First-principles data

Q: What does optB88-vdW//rev-vdW-DF2 give for CHC* dissociation to C2* + H* on F/Ru(0001) with 11.8 F atoms/nm² (surface cell area 1.02 nm²) (remark: not checked against measurements; the layer rearranges into a higher form than its reference, and a lower one may exist)?
A: The reaction energy with each species adsorbed separately is 1.59 eV.

Q: What does optB88-vdW//r²SCAN+rVV10 give for the reaction MoO2Cl2 → MoO2Cl* + Cl* at a full inhibitor layer of benzaldehyde (bound by benzaldehyde → C7H5O* + ½ H2; 2.0 per nm²) on clean Mo(110) surface (1.54 nm² supercell) (remark: not checked against measurements; the inhibitors move aside, over an unknown barrier)?
A: The final-state energy with products adsorbed, relative to reactants at infinite separation is -1.36 eV.